Relaxed structures from a DFT study of these cases:
- an N vacancy with added H near the interface of h-BN on monolayer MoS2
- an N vacancy near the interface of h-BN on monolayer MoS2

They can include metastable forms and reference structures, such as a clean host or a free molecule. Learned potentials proposed many of the starting structures, and made any amorphous part.

A periodic cell (B126HMo26N126S52, charge -1), relaxed in r2SCAN+rVV10:
331
Lattice="11.4384 0 0 0 19.8119 0 0 0 16.3476" pbc="T T T"
S 0.794 0.686 1.534
S 9.153 1.44 1.531
S 6.073 2.199 1.529
S 2.993 2.965 1.536
S 11.358 3.725 1.532
S 8.275 4.479 1.515
S 5.186 5.245 1.518
S 2.115 6.014 1.529
S 10.487 6.777 1.514
S 7.395 7.544 1.482
S 4.306 8.312 1.514
S 1.24 9.072 1.522
S 9.604 9.841 1.514
S 6.51 10.608 1.518
S 3.432 11.362 1.526
S 0.356 12.121 1.529
S 8.714 12.887 1.536
S 5.635 13.646 1.536
S 2.554 14.401 1.53
S 10.909 15.164 1.534
S 7.834 15.926 1.541
S 4.759 16.686 1.533
S 1.674 17.45 1.528
S 10.03 18.212 1.534
S 6.957 18.97 1.534
S 3.877 19.734 1.532
Mo 8.716 6.272 3.046
Mo 5.635 7.036 3.048
Mo 7.836 9.323 3.048
Mo 10.475 0.176 3.083
Mo 7.395 0.937 3.082
Mo 4.317 1.698 3.083
Mo 1.236 2.46 3.086
Mo 9.595 3.222 3.075
Mo 6.515 3.984 3.068
Mo 3.436 4.748 3.078
Mo 0.356 5.509 3.075
Mo 2.556 7.799 3.07
Mo 10.916 8.561 3.063
Mo 4.754 10.087 3.066
Mo 1.676 10.848 3.075
Mo 10.036 11.611 3.076
Mo 6.955 12.373 3.081
Mo 3.874 13.134 3.081
Mo 0.796 13.896 3.081
Mo 9.155 14.659 3.09
Mo 6.075 15.42 3.089
Mo 2.995 16.181 3.078
Mo 11.355 16.943 3.081
Mo 8.275 17.705 3.088
Mo 5.196 18.465 3.083
Mo 2.116 19.226 3.079
S 0.795 0.68 4.634
S 9.153 1.449 4.63
S 6.078 2.212 4.628
S 2.998 2.971 4.634
S 11.348 3.735 4.63
S 8.273 4.504 4.611
S 5.203 5.266 4.613
S 2.115 6.024 4.625
S 10.463 6.784 4.609
S 7.395 7.543 4.59
S 4.322 8.303 4.609
S 1.233 9.066 4.618
S 9.588 9.822 4.61
S 6.518 10.58 4.613
S 3.435 11.35 4.624
S 0.357 12.113 4.627
S 8.716 12.873 4.634
S 5.631 13.637 4.635
S 2.554 14.403 4.63
S 10.919 15.166 4.635
S 7.834 15.929 4.641
S 4.75 16.69 4.633
S 1.676 17.449 4.629
S 10.037 18.212 4.634
S 6.953 18.976 4.635
S 3.874 19.732 4.632
B 8.829 1.353 7.943
N 7.739 2.297 7.943
B 8.011 3.711 7.937
N 6.921 4.655 7.941
B 9.646 5.597 7.944
B 7.193 6.069 7.913
N 8.556 6.541 7.913
N 6.103 7.013 7.925
B 8.829 7.957 7.909
B 6.376 8.43 7.916
N 10.19 8.429 7.932
B 3.925 8.9 7.938
N 7.739 8.902 7.923
B 1.474 9.372 7.937
N 5.288 9.373 7.94
N 2.836 9.844 7.938
B 10.462 9.845 7.94
N 0.385 10.316 7.943
B 3.11 11.26 7.939
B 0.657 11.732 7.948
N 2.02 12.203 7.944
B 2.292 13.619 7.945
B 1.475 15.976 7.93
N 2.837 16.447 7.927
N 0.385 16.92 7.939
B 3.109 17.863 7.927
B 0.658 18.335 7.933
N 4.471 18.335 7.945
N 2.02 18.808 7.937
B 7.194 19.277 7.947
N 8.556 19.75 7.946
B 2.292 0.411 7.976
N 6.104 0.41 7.95
N 3.654 0.883 7.991
B 11.281 0.882 7.975
N 1.204 1.354 8.015
B 6.376 1.825 7.95
N 10.191 1.825 7.979
B 3.925 2.297 8.013
B 1.475 2.768 8.044
N 5.287 2.769 7.993
B 10.464 3.239 7.991
N 0.386 3.711 8.049
B 5.558 4.183 7.974
N 9.374 4.183 7.962
B 3.108 4.654 8.042
B 0.658 5.125 8.027
N 4.469 5.127 8.01
N 11.007 6.069 7.986
B 4.741 6.541 7.96
B 2.291 7.012 7.992
N 3.652 7.484 7.973
B 11.279 7.484 7.954
N 1.202 7.956 7.97
B 8.011 10.318 7.961
B 5.561 10.789 7.965
N 9.373 10.789 7.98
N 6.923 11.26 8.005
N 4.472 11.731 7.976
B 9.645 12.205 8.009
B 7.195 12.676 8.041
N 11.006 12.675 7.994
B 4.745 13.147 7.995
N 3.655 14.089 7.971
B 11.278 14.091 7.983
N 1.202 14.561 7.951
B 6.378 15.033 8.038
N 10.189 15.033 8.021
B 3.927 15.504 7.959
N 5.288 15.975 8
B 10.461 16.448 7.977
B 8.011 16.919 8.005
B 5.56 17.39 7.968
N 9.372 17.391 7.986
N 6.922 17.862 7.982
B 9.645 18.806 7.951
N 11.007 19.279 7.952
B 4.743 19.75 7.953
N 2.837 3.241 8.065
N 2.019 5.598 8.05
N 8.556 13.146 8.065
N 6.105 13.617 8.053
B 8.828 14.562 8.05
N 7.739 15.504 8.06
N 2.29 0.411 11.24
B 6.103 0.409 11.248
B 3.652 0.881 11.246
N 11.277 0.883 11.249
B 10.188 1.824 11.25
B 7.737 2.295 11.244
N 8.01 3.713 11.232
N 5.559 4.185 11.243
B 9.373 4.181 11.224
B 6.92 4.65 11.216
B 4.468 5.125 11.236
N 9.645 5.599 11.204
N 7.193 6.074 11.196
B 11.009 6.071 11.228
N 4.741 6.543 11.213
B 8.561 6.539 11.166
B 6.097 7.013 11.17
B 3.65 7.488 11.23
N 11.278 7.487 11.235
B 1.203 7.96 11.245
N 8.826 7.958 11.194
N 6.378 8.429 11.2
B 10.194 8.433 11.213
N 3.925 8.902 11.238
B 7.74 8.91 11.169
B 5.283 9.379 11.22
B 2.835 9.848 11.246
N 10.461 9.845 11.234
B 0.386 10.32 11.244
N 8.01 10.319 11.212
N 5.559 10.789 11.243
B 9.374 10.793 11.229
B 6.92 11.265 11.236
B 2.018 12.206 11.248
N 2.29 13.619 11.241
B 3.651 14.092 11.241
N 11.278 14.091 11.25
B 1.201 14.564 11.232
N 3.924 15.506 11.232
N 1.473 15.977 11.216
B 5.286 15.978 11.245
B 2.835 16.45 11.215
N 10.461 16.449 11.241
B 0.384 16.921 11.22
N 5.558 17.393 11.242
B 9.371 17.392 11.247
N 3.107 17.864 11.214
N 0.656 18.336 11.218
B 4.469 18.335 11.229
B 2.018 18.807 11.219
N 9.644 18.808 11.244
B 11.005 19.278 11.234
B 8.554 19.75 11.248
N 4.742 19.751 11.241
B 1.201 1.353 11.251
N 8.826 1.354 11.252
N 6.376 1.826 11.254
N 3.925 2.298 11.265
N 1.473 2.77 11.273
B 5.286 2.766 11.251
B 2.835 3.239 11.268
N 10.461 3.241 11.254
B 0.385 3.711 11.26
N 3.108 4.657 11.271
N 0.657 5.129 11.263
B 2.019 5.599 11.261
N 2.291 7.016 11.257
N 1.474 9.374 11.252
N 3.108 11.261 11.255
N 0.657 11.732 11.254
B 4.468 11.735 11.25
N 9.644 12.204 11.261
N 7.192 12.676 11.27
B 11.006 12.678 11.253
N 4.741 13.148 11.26
B 8.555 13.149 11.266
B 6.102 13.621 11.265
N 8.827 14.562 11.274
N 6.375 15.034 11.27
B 10.188 15.035 11.253
B 7.737 15.507 11.268
N 8.01 16.921 11.262
B 6.92 17.864 11.251
N 7.192 19.279 11.252
H 7.45 7.494 13.149
N 7.458 7.49 14.188
B 8.597 6.503 14.447
N 1.744 17.395 14.43
B 3.649 0.882 14.54
B 1.198 1.351 14.548
B 6.915 4.649 14.526
N 8.281 5.129 14.499
N 5.823 5.601 14.512
B 6.038 6.995 14.464
N 9.912 7.015 14.495
N 5.005 7.958 14.522
B 10.189 8.435 14.521
B 7.743 8.967 14.46
B 5.274 9.381 14.54
N 9.093 9.38 14.505
N 6.643 9.851 14.518
B 3.649 14.098 14.533
B 1.201 14.569 14.508
N 5.011 14.568 14.541
N 2.562 15.038 14.476
B 10.189 15.041 14.547
N 0.111 15.509 14.488
B 5.283 15.985 14.53
B 2.834 16.454 14.458
B 0.384 16.924 14.471
N 4.194 16.925 14.472
B 9.371 17.396 14.547
N 10.732 17.866 14.495
B 4.466 18.339 14.501
B 2.016 18.808 14.467
N 5.828 18.812 14.544
N 3.377 19.282 14.48
B 11.005 19.279 14.52
N 0.927 19.751 14.491
B 6.1 0.412 14.576
N 9.915 0.411 14.563
N 7.463 0.887 14.594
N 5.011 1.358 14.566
N 2.559 1.826 14.555
B 10.188 1.822 14.581
N 0.109 2.297 14.572
B 7.736 2.296 14.588
B 5.281 2.768 14.582
N 9.098 2.77 14.58
B 2.829 3.236 14.595
N 6.646 3.248 14.563
B 0.383 3.707 14.592
N 4.192 3.713 14.585
N 1.741 4.184 14.599
B 9.377 4.173 14.561
N 10.73 4.657 14.564
B 4.452 5.12 14.578
B 2.011 5.595 14.604
N 3.374 6.072 14.584
B 11.011 6.064 14.562
N 0.923 6.544 14.582
B 3.632 7.484 14.582
B 1.193 7.958 14.59
N 2.554 8.431 14.594
N 0.101 8.903 14.562
B 2.827 9.848 14.599
B 0.379 10.323 14.59
N 4.194 10.316 14.576
N 1.741 10.79 14.599
B 9.371 10.808 14.57
B 6.916 11.28 14.577
N 10.73 11.265 14.581
B 4.465 11.74 14.585
N 8.278 11.738 14.577
B 2.015 12.21 14.58
N 5.827 12.209 14.584
N 3.377 12.679 14.565
B 11.005 12.685 14.578
N 0.928 13.152 14.55
B 8.553 13.159 14.595
B 6.1 13.63 14.586
N 9.915 13.624 14.572
N 7.462 14.097 14.591
B 7.736 15.514 14.581
N 9.098 15.982 14.555
N 6.645 16.454 14.556
B 6.918 17.869 14.565
N 8.28 18.339 14.57
B 8.553 19.752 14.585

A periodic cell (B126HMo26N126S52, charge -1), relaxed in r2SCAN+rVV10:
331
Lattice="11.4384 0 0 0 19.8119 0 0 0 16.3476" pbc="T T T"
S 3.813 0.459 1.535
S 0.74 1.219 1.531
S 9.095 1.973 1.513
S 6.006 2.74 1.516
S 2.936 3.509 1.527
S 11.307 4.272 1.512
S 8.215 5.038 1.481
S 5.126 5.807 1.513
S 2.06 6.567 1.521
S 10.424 7.336 1.514
S 7.331 8.102 1.517
S 4.252 8.856 1.525
S 1.176 9.615 1.529
S 9.534 10.382 1.536
S 6.455 11.14 1.536
S 3.374 11.896 1.529
S 0.291 12.659 1.534
S 8.654 13.421 1.54
S 5.58 14.181 1.532
S 2.494 14.944 1.527
S 10.85 15.706 1.533
S 7.777 16.464 1.533
S 4.697 17.229 1.531
S 1.615 17.992 1.533
S 9.974 18.746 1.53
S 6.892 19.505 1.528
Mo 9.536 3.766 3.045
Mo 6.455 4.53 3.047
Mo 8.656 6.818 3.047
Mo 10.415 0.716 3.074
Mo 7.335 1.478 3.066
Mo 4.256 2.242 3.077
Mo 1.176 3.004 3.073
Mo 3.376 5.293 3.069
Mo 0.298 6.055 3.062
Mo 5.574 7.581 3.066
Mo 2.496 8.342 3.074
Mo 10.856 9.105 3.076
Mo 7.775 9.867 3.081
Mo 4.694 10.629 3.08
Mo 1.616 11.39 3.08
Mo 9.976 12.153 3.09
Mo 6.895 12.914 3.088
Mo 3.816 13.675 3.077
Mo 0.737 14.438 3.08
Mo 9.095 15.199 3.087
Mo 6.016 15.96 3.082
Mo 2.936 16.721 3.079
Mo 11.295 17.483 3.082
Mo 8.215 18.244 3.081
Mo 5.137 19.005 3.083
Mo 2.056 19.767 3.085
S 3.818 0.466 4.633
S 0.73 1.23 4.628
S 9.093 1.999 4.609
S 6.023 2.76 4.612
S 2.935 3.518 4.623
S 11.284 4.277 4.608
S 8.215 5.037 4.589
S 5.142 5.797 4.608
S 2.053 6.56 4.617
S 10.408 7.316 4.61
S 7.337 8.074 4.613
S 4.255 8.844 4.623
S 1.177 9.607 4.627
S 9.536 10.367 4.634
S 6.451 11.132 4.634
S 3.374 11.898 4.629
S 0.301 12.661 4.634
S 8.654 13.424 4.64
S 5.57 14.184 4.633
S 2.496 14.943 4.628
S 10.857 15.707 4.633
S 7.774 16.47 4.633
S 4.695 17.226 4.631
S 1.615 17.987 4.633
S 9.973 18.755 4.629
S 6.898 19.519 4.627
B 8.846 1.185 7.935
N 7.755 2.129 7.939
B 10.481 3.071 7.941
B 8.028 3.543 7.911
N 9.39 4.016 7.911
N 6.938 4.488 7.923
B 9.663 5.432 7.908
B 7.211 5.904 7.915
N 11.024 5.903 7.93
B 4.76 6.374 7.936
N 8.573 6.376 7.923
B 2.309 6.846 7.936
N 6.122 6.847 7.939
N 3.671 7.318 7.937
B 11.296 7.32 7.941
N 1.219 7.79 7.943
B 3.944 8.734 7.939
B 1.492 9.207 7.949
N 2.854 9.677 7.944
B 3.127 11.093 7.944
B 2.309 13.451 7.929
N 3.672 13.922 7.925
N 1.219 14.394 7.938
B 3.944 15.338 7.925
B 1.492 15.809 7.932
N 5.306 15.809 7.943
N 2.855 16.282 7.936
B 10.48 16.28 7.949
B 8.028 16.752 7.945
N 9.39 17.224 7.944
N 6.939 17.697 7.95
B 9.664 18.639 7.941
N 8.573 19.583 7.942
B 2.31 0.242 8.042
N 6.121 0.243 7.994
B 11.298 0.713 7.988
N 1.22 1.186 8.046
B 6.393 1.657 7.973
N 10.208 1.657 7.958
B 3.942 2.128 8.04
B 1.492 2.599 8.024
N 5.304 2.601 8.008
N 2.853 3.072 8.047
N 0.403 3.543 7.982
B 5.575 4.015 7.959
B 3.125 4.486 7.989
B 0.675 4.958 7.951
N 4.487 4.959 7.97
N 2.036 5.43 7.968
B 8.846 7.792 7.962
B 6.395 8.263 7.965
N 10.207 8.263 7.982
N 7.757 8.734 8.006
N 5.306 9.205 7.975
B 10.479 9.679 8.011
N 0.402 10.149 7.995
B 8.029 10.15 8.041
B 5.579 10.621 7.993
B 0.674 11.565 7.984
N 4.489 11.563 7.969
N 2.036 12.035 7.95
B 9.662 12.036 8.05
B 7.212 12.507 8.035
N 11.023 12.507 8.021
B 4.761 12.979 7.957
N 6.123 13.449 7.996
B 11.296 13.922 7.975
B 8.845 14.393 8.002
B 6.395 14.865 7.965
N 10.206 14.865 7.984
N 7.756 15.336 7.979
N 0.403 16.753 7.95
B 5.577 17.225 7.952
B 3.127 17.697 7.975
B 0.677 18.168 7.973
N 4.488 18.169 7.991
N 2.038 18.64 8.014
B 7.211 19.111 7.95
N 11.026 19.111 7.977
B 4.76 19.583 8.014
N 3.671 0.715 8.065
N 9.39 10.621 8.066
N 6.94 11.091 8.051
N 8.573 12.978 8.058
B 6.121 0.24 11.249
N 8.845 1.188 11.229
N 6.395 1.659 11.24
B 10.208 1.655 11.221
B 7.755 2.125 11.214
B 5.303 2.599 11.234
N 10.481 3.074 11.201
B 0.406 3.545 11.225
N 8.029 3.548 11.194
N 5.576 4.018 11.211
B 9.396 4.013 11.164
B 6.932 4.487 11.169
N 0.675 4.962 11.234
B 4.486 4.962 11.229
B 2.038 5.434 11.244
N 9.661 5.433 11.193
N 7.213 5.904 11.199
B 11.03 5.907 11.212
N 4.761 6.377 11.238
B 8.575 6.385 11.169
B 6.118 6.853 11.22
B 3.67 7.323 11.246
N 11.297 7.319 11.234
B 1.222 7.794 11.244
N 8.846 7.793 11.212
N 6.394 8.263 11.243
B 10.209 8.267 11.229
B 7.755 8.739 11.236
B 5.303 9.21 11.25
B 2.853 9.681 11.247
N 3.126 11.093 11.24
N 0.675 11.565 11.249
B 4.487 11.567 11.24
B 2.036 12.038 11.231
N 4.76 12.98 11.231
N 2.309 13.452 11.214
B 6.121 13.453 11.244
B 3.67 13.924 11.213
N 11.296 13.924 11.24
B 1.219 14.395 11.219
N 6.394 14.867 11.241
B 10.207 14.867 11.246
N 3.943 15.339 11.212
B 7.755 15.338 11.249
N 1.492 15.81 11.217
B 5.304 15.809 11.227
B 2.853 16.281 11.217
N 10.479 16.282 11.243
B 0.402 16.753 11.232
N 5.577 17.225 11.24
B 9.39 17.224 11.246
N 3.126 17.697 11.238
B 6.938 17.695 11.246
N 0.674 18.169 11.247
B 4.487 18.167 11.244
B 2.036 18.639 11.25
N 9.662 18.641 11.25
B 11.024 19.11 11.248
B 8.573 19.581 11.242
N 2.309 0.244 11.271
B 3.671 0.713 11.265
N 11.296 0.716 11.251
B 1.22 1.186 11.258
N 3.944 2.131 11.268
N 1.493 2.603 11.261
B 2.854 3.074 11.258
N 3.127 4.49 11.255
N 2.309 6.848 11.252
N 3.943 8.735 11.254
N 1.492 9.206 11.254
N 10.48 9.678 11.261
B 0.403 10.152 11.253
N 8.028 10.15 11.27
N 5.577 10.622 11.259
B 9.39 10.624 11.266
B 6.938 11.095 11.264
N 9.662 12.037 11.274
N 7.211 12.509 11.268
B 11.024 12.509 11.252
B 8.572 12.981 11.266
N 8.845 14.395 11.261
N 8.028 16.754 11.25
N 7.211 19.112 11.252
N 4.76 19.584 11.263
H 8.285 4.972 13.147
N 8.293 4.966 14.187
B 9.432 3.98 14.444
N 2.58 14.872 14.43
B 7.751 2.126 14.523
N 9.117 2.605 14.495
N 6.659 3.077 14.51
B 6.873 4.472 14.463
N 10.748 4.491 14.492
N 5.84 5.434 14.524
B 11.024 5.912 14.52
B 8.578 6.444 14.46
B 6.11 6.858 14.543
N 9.928 6.857 14.506
N 7.479 7.328 14.52
N 1.763 10.628 14.549
B 4.485 11.574 14.531
B 2.036 12.045 14.506
N 5.846 12.045 14.539
N 3.397 12.514 14.473
B 11.024 12.518 14.547
N 0.947 12.986 14.487
B 6.119 13.461 14.527
B 3.669 13.93 14.456
B 1.219 14.401 14.471
N 5.03 14.402 14.469
B 10.207 14.873 14.548
N 0.13 15.342 14.496
B 5.302 15.816 14.499
B 2.852 16.285 14.467
N 6.663 16.288 14.542
B 0.402 16.755 14.521
N 4.213 16.759 14.479
N 1.762 17.228 14.492
B 4.484 18.17 14.539
B 2.034 18.639 14.547
B 6.116 0.244 14.579
N 9.933 0.247 14.577
B 3.664 0.713 14.593
N 7.481 0.724 14.56
B 1.218 1.184 14.589
N 5.027 1.19 14.583
B 10.213 1.65 14.557
N 2.577 1.661 14.597
N 0.127 2.133 14.56
B 5.288 2.597 14.576
B 2.846 3.072 14.602
B 0.408 3.54 14.558
N 4.21 3.548 14.583
N 1.759 4.02 14.58
B 4.468 4.96 14.583
B 2.028 5.435 14.589
N 3.389 5.907 14.595
N 0.936 6.379 14.561
B 3.663 7.324 14.6
B 1.215 7.799 14.589
N 5.03 7.793 14.578
N 2.576 8.266 14.599
B 10.207 8.284 14.57
N 0.127 8.742 14.581
B 7.752 8.757 14.579
B 5.3 9.216 14.586
N 9.114 9.214 14.579
B 2.85 9.686 14.579
N 6.662 9.686 14.585
B 0.402 10.162 14.578
N 4.213 10.155 14.564
B 9.389 10.636 14.596
B 6.935 11.107 14.585
N 10.75 11.101 14.572
N 8.298 11.573 14.591
B 8.571 12.99 14.58
N 9.934 13.458 14.555
N 7.481 13.931 14.554
B 7.753 15.345 14.564
N 9.116 15.816 14.569
B 9.389 17.228 14.584
B 6.936 17.701 14.574
N 10.751 17.7 14.563
N 8.298 18.175 14.592
N 5.846 18.646 14.563
N 3.394 19.114 14.554
B 11.024 19.11 14.58
N 0.945 19.585 14.57
B 8.572 19.585 14.585

A periodic cell (B126HMo26N126S52, charge -1), relaxed in r2SCAN+rVV10:
331
Lattice="11.4384 0 0 0 19.8119 0 0 0 16.3476" pbc="T T T"
S 1.841 0.144 1.531
S 10.202 0.908 1.529
S 7.118 1.675 1.533
S 4.038 2.434 1.536
S 0.959 3.192 1.536
S 9.317 3.957 1.545
S 6.241 4.719 1.55
S 3.16 5.474 1.539
S 0.074 6.236 1.54
S 5.365 7.76 1.545
S 2.28 8.524 1.533
S 10.633 9.289 1.537
S 7.559 10.049 1.541
S 4.484 10.813 1.536
S 1.399 11.579 1.534
S 9.756 12.337 1.535
S 6.678 13.095 1.534
S 3.598 13.86 1.538
S 0.521 14.622 1.538
S 8.879 15.378 1.529
S 5.794 16.141 1.529
S 2.717 16.905 1.536
S 11.083 17.666 1.53
S 7.999 18.431 1.521
S 4.915 19.196 1.527
S 8.436 7 1.552
Mo 8.44 0.397 3.074
Mo 5.359 1.159 3.08
Mo 2.28 1.921 3.083
Mo 10.64 2.682 3.086
Mo 7.56 3.444 3.094
Mo 4.478 4.207 3.092
Mo 1.4 4.969 3.087
Mo 9.76 5.731 3.097
Mo 6.679 6.494 3.102
Mo 3.599 7.256 3.087
Mo 0.52 8.019 3.083
Mo 8.879 8.783 3.094
Mo 5.8 9.544 3.09
Mo 2.72 10.306 3.081
Mo 11.078 11.069 3.084
Mo 7.999 11.83 3.086
Mo 4.92 12.591 3.086
Mo 1.84 13.353 3.088
Mo 10.198 14.115 3.084
Mo 7.119 14.876 3.079
Mo 4.04 15.638 3.086
Mo 0.96 16.4 3.087
Mo 9.319 17.162 3.074
Mo 6.239 17.924 3.072
Mo 3.16 18.686 3.081
Mo 0.081 19.447 3.079
S 1.838 0.143 4.63
S 10.197 0.9 4.628
S 7.119 1.657 4.631
S 4.037 2.423 4.634
S 0.961 3.188 4.634
S 9.322 3.947 4.642
S 6.236 4.71 4.647
S 3.156 5.478 4.637
S 0.085 6.242 4.638
S 8.442 7.005 4.649
S 5.353 7.768 4.643
S 2.278 8.529 4.631
S 10.643 9.291 4.635
S 7.558 10.056 4.64
S 4.477 10.813 4.634
S 1.399 11.571 4.633
S 9.757 12.337 4.634
S 6.68 13.101 4.633
S 3.601 13.859 4.637
S 0.516 14.622 4.638
S 8.875 15.388 4.628
S 5.803 16.149 4.628
S 2.721 16.911 4.636
S 11.072 17.672 4.63
S 7.998 18.43 4.621
S 4.922 19.192 4.627
B 4.416 0.109 7.94
N 8.23 0.112 7.92
B 1.965 0.58 7.941
N 5.778 0.583 7.938
N 3.327 1.053 7.942
B 10.953 1.052 7.937
N 0.875 1.525 7.937
B 3.599 2.467 7.943
B 1.147 2.939 7.934
N 2.51 3.412 7.944
N 1.692 5.77 7.949
B 1.964 7.185 7.929
N 3.327 7.656 7.949
N 0.874 8.128 7.932
B 3.599 9.073 7.934
B 1.147 9.546 7.922
N 2.51 10.016 7.929
B 10.135 10.017 7.949
N 0.059 10.488 7.943
B 5.233 10.962 7.947
N 6.595 11.431 7.948
B 9.32 12.377 7.946
B 6.867 12.849 7.94
N 8.23 13.318 7.944
B 8.503 14.734 7.946
N 7.412 15.677 7.942
B 7.685 17.092 7.922
N 9.047 17.563 7.932
N 6.595 18.036 7.923
B 9.32 18.978 7.921
B 6.868 19.45 7.916
N 10.681 19.45 7.944
B 8.502 1.525 7.955
B 6.051 1.996 7.969
N 9.863 1.998 7.968
N 7.413 2.47 8.008
N 4.962 2.941 7.992
B 10.135 3.411 7.994
N 0.057 3.885 7.975
B 5.232 4.354 8.024
B 2.781 4.826 7.951
B 0.329 5.298 7.968
N 4.144 5.298 8.007
N 10.678 6.242 8.017
B 4.415 6.713 7.994
B 10.951 7.657 7.97
B 8.501 8.13 8.028
B 6.05 8.602 8
N 9.861 8.6 7.994
N 7.411 9.071 8.014
N 4.961 9.543 7.963
B 7.684 10.489 7.955
N 9.046 10.959 7.951
B 2.782 11.434 7.959
B 0.332 11.905 7.968
N 4.144 11.904 7.973
N 1.694 12.376 8.002
N 10.682 12.847 7.984
B 4.416 13.321 7.993
B 1.966 13.791 8.038
N 5.778 13.791 7.974
B 10.955 14.263 8.006
B 6.05 15.206 7.964
N 9.865 15.205 7.986
B 3.599 15.678 8.038
B 1.149 16.148 8.048
N 4.96 16.149 8.002
B 10.137 16.619 7.973
N 0.06 17.091 8.018
B 5.233 17.563 7.96
B 2.782 18.034 8.004
B 0.332 18.505 7.976
N 4.143 18.507 7.976
N 1.693 18.978 7.987
B 7.685 3.882 8.055
N 9.046 4.356 8.07
N 6.595 4.827 8.103
B 9.319 5.77 8.059
B 6.866 6.242 8.078
N 8.228 6.714 8.106
N 5.778 7.185 8.06
N 3.327 14.263 8.052
N 0.877 14.733 8.062
N 2.51 16.62 8.061
N 4.419 0.104 11.226
B 8.233 0.098 11.203
N 1.968 0.577 11.24
B 5.78 0.567 11.214
B 3.329 1.042 11.232
N 10.957 1.05 11.228
B 0.88 1.518 11.235
N 8.507 1.518 11.215
N 6.054 1.989 11.224
B 9.869 1.987 11.229
B 7.416 2.445 11.226
N 3.603 2.462 11.232
N 1.154 2.937 11.237
B 4.96 2.918 11.231
B 2.514 3.404 11.233
N 10.14 3.41 11.249
B 0.068 3.879 11.237
N 2.792 4.824 11.233
N 0.341 5.296 11.227
B 4.143 5.292 11.246
B 1.701 5.769 11.216
B 10.703 6.243 11.23
N 4.42 6.714 11.241
N 1.971 7.184 11.199
B 3.321 7.665 11.203
N 10.961 7.656 11.22
B 0.885 8.133 11.202
B 9.883 8.608 11.228
N 3.603 9.072 11.203
N 1.153 9.543 11.203
B 4.956 9.556 11.218
B 2.512 10.021 11.207
N 10.142 10.015 11.227
B 0.066 10.491 11.22
N 7.688 10.482 11.249
N 5.236 10.959 11.228
B 9.053 10.96 11.24
N 2.786 11.43 11.228
B 6.598 11.432 11.241
N 0.335 11.901 11.239
B 4.145 11.906 11.235
B 1.696 12.376 11.243
N 9.322 12.37 11.247
N 6.871 12.841 11.246
B 10.684 12.845 11.248
B 8.232 13.316 11.245
B 5.781 13.787 11.247
N 8.504 14.728 11.24
N 6.053 15.2 11.242
B 9.866 15.201 11.245
B 7.415 15.671 11.228
B 4.964 16.143 11.245
N 10.138 16.615 11.237
B 0.061 17.086 11.249
N 7.688 17.085 11.211
N 5.236 17.558 11.229
B 9.049 17.556 11.214
B 6.598 18.026 11.209
N 0.334 18.503 11.242
B 4.146 18.498 11.235
B 1.695 18.971 11.246
N 9.322 18.973 11.207
N 6.871 19.443 11.201
B 10.684 19.443 11.223
N 7.69 3.875 11.266
N 5.238 4.346 11.261
B 9.059 4.345 11.264
B 6.589 4.759 11.313
N 9.33 5.769 11.269
B 8.297 6.732 11.316
B 5.736 7.226 11.3
N 8.512 8.128 11.264
N 6.053 8.601 11.251
B 7.419 9.08 11.258
N 4.419 13.315 11.255
N 1.968 13.787 11.268
B 3.329 14.26 11.264
N 10.955 14.257 11.26
B 0.878 14.73 11.267
N 3.602 15.673 11.268
N 1.151 16.144 11.271
B 2.512 16.615 11.265
N 2.785 18.031 11.256
N 6.873 6.239 11.575
H 6.865 6.243 12.617
N 2.241 8.597 14.434
N 7.962 18.504 14.424
N 0.607 0.106 14.544
B 8.234 0.104 14.458
B 5.783 0.575 14.499
N 9.595 0.578 14.476
N 7.144 1.049 14.472
N 4.694 1.52 14.54
B 9.868 1.989 14.534
B 7.417 2.459 14.545
N 8.777 2.936 14.544
B 1.696 5.766 14.518
N 3.059 6.239 14.497
N 0.609 6.71 14.487
B 3.327 7.655 14.489
B 0.88 8.126 14.469
N 4.691 8.127 14.519
N 11.23 9.068 14.479
B 4.963 9.545 14.531
B 2.513 10.014 14.467
B 0.064 10.485 14.502
N 3.875 10.484 14.487
N 1.425 10.955 14.473
N 10.413 11.427 14.54
B 4.148 11.901 14.538
B 1.697 12.371 14.531
N 3.059 12.842 14.539
B 9.868 15.204 14.544
B 7.418 15.675 14.513
B 4.968 16.146 14.535
N 8.779 16.146 14.489
N 6.329 16.617 14.48
B 0.063 17.089 14.543
N 3.878 17.088 14.539
B 9.051 17.56 14.468
B 6.601 18.031 14.459
N 10.412 18.032 14.486
B 4.15 18.502 14.528
N 5.511 18.975 14.47
B 10.684 19.445 14.507
B 3.332 1.047 14.566
B 0.88 1.519 14.57
N 2.242 1.993 14.58
N 11.229 2.464 14.556
B 4.963 2.932 14.577
B 2.513 3.406 14.578
N 6.327 3.406 14.581
B 0.064 3.877 14.569
N 3.876 3.881 14.57
B 9.055 4.346 14.589
N 1.425 4.353 14.55
B 6.597 4.815 14.627
N 10.412 4.823 14.564
B 4.143 5.294 14.559
N 7.96 5.296 14.601
N 5.511 5.769 14.572
B 10.688 6.238 14.554
B 8.241 6.713 14.629
B 5.775 7.189 14.598
N 9.598 7.182 14.572
N 7.143 7.652 14.586
B 9.871 8.6 14.551
B 7.417 9.076 14.586
N 8.779 9.54 14.567
N 6.326 10.012 14.561
B 9.052 10.959 14.575
B 6.599 11.431 14.581
N 7.962 11.899 14.587
N 5.51 12.371 14.564
B 10.685 12.844 14.563
N 0.608 13.314 14.554
B 8.234 13.317 14.578
B 5.783 13.788 14.568
N 9.596 13.787 14.564
B 3.332 14.259 14.573
N 7.145 14.26 14.553
B 0.88 14.731 14.576
N 4.694 14.73 14.557
N 2.243 15.201 14.578
N 11.229 15.674 14.551
B 2.516 16.617 14.574
N 1.425 17.561 14.559
B 1.698 18.974 14.562
N 3.06 19.446 14.55
